Computed values

compound; symmetry; case; method; remark; energy relative to the ordered Pm structure [meV per atom]
In₄N₃P; Cc, monoclinic; -; WC; doubtful: it includes the strain energy of another functional's geometry; 3.307
chromium nickel phosphide Cr₃NiP₄; Cc, monoclinic; -; r2SCAN meta-GGA; doubtful: it includes the strain energy of another functional's geometry; 25.47
CsTlIn₂ICl₃; Cm, monoclinic; -; PBEsol+D3(BJ); doubtful: it includes the strain energy of another functional's geometry; -17.29
vanadium molybdenum boride VMo₃B₄; P1̄, triclinic; -; r²SCAN+SOC; doubtful: it includes the strain energy of another functional's geometry; 5.816
Mo₂Se₃Te; Cm, monoclinic; -; optB88-vdW; doubtful: it includes the strain energy of another functional's geometry; 24.38
AlIn3S4; C2/m; Cm order with 0% unlike pairs; r2SCAN meta-GGA; doubtful: it includes the strain energy of another functional's geometry; 9.250
Ba2SrCaSe3S; C2/m; C2/m order with 50% unlike pairs; N12; doubtful: it includes the strain energy of another functional's geometry; 9.536
Bi₄SeSTe₄; C2/m, monoclinic; C2/m-ordered, unlike-pair fraction 67%; GFN1-xTB (tight binding); -; 1.796
cobalt ruthenium nickel silicide Co₃RuNi₄Si₄; Cm, monoclinic; -; SevenNet-l3i5 (machine-learned potential); doubtful: it relaxed to a cell whose proportions differ from the given one's by over 8%; 4.916
InBiSb₂S₃Te₃; Cm, monoclinic; Cm-ordered, unlike-pair fraction 67%; PBE0; doubtful: it includes the strain energy of another functional's geometry; 0.327
Li₂C₂N₂SeS; P1, triclinic; P1-ordered, unlike-pair fraction 56%; r²SCAN+SOC; doubtful: it includes the strain energy of another functional's geometry; -0.294
Rb2K2Ag2AsP; P1; P1 order with 50% unlike pairs; MACE-MPA-0 (machine-learned potential); -; -0.087
gold indium antimonide Au₂InSb; P2₁/m, monoclinic; P21/m-ordered, unlike-pair fraction 40%; PET-OMat-S (machine-learned potential); -; 2.877
RhNiSi₃Ge; P2₁/m, monoclinic; -; r2SCAN meta-GGA; -; -0.351
In₄TeS₃; P2₁, monoclinic; -; vdW-DF-C09; doubtful: it includes the strain energy of another functional's geometry; 2.961
calcium lanthanum platinum silicide CaLa₃Pt₂Si₂; Cm, monoclinic; -; HSE06 hybrid DFT; doubtful: it includes the strain energy of another functional's geometry; 5.232
Pb₃GeSe₄; R3̄m, rhombohedral; -; HISS; doubtful: it includes the strain energy of another functional's geometry; -5.381